Simulation summary

Crystal  Space group  Functional  Volume per atom [A^3/atom]
TiW  Cmmm  DFT-PBEsol  15.6
tetragonal SrHfO3  I4/mcm  SevenNet-l3i5 (machine-learned potential)  13.9
AgInNa$_2$H$_4$O$_4$  I$\bar{4}$2m  DFT-PBE  12.5
ZnPtZr$_4$  C2/m  DFT (LDA)  19.1
TaP  I4$_1$md  DFT-r2SCAN  15.8
PtCoGeSi  Pmn2$_1$  DFT-PBEsol  13.9
Cd2SeS  Pmn21  AM05  26.9
NbScLi$_2$S$_4$  P2/m  PET-OMAD-S (machine-learned potential)  16.4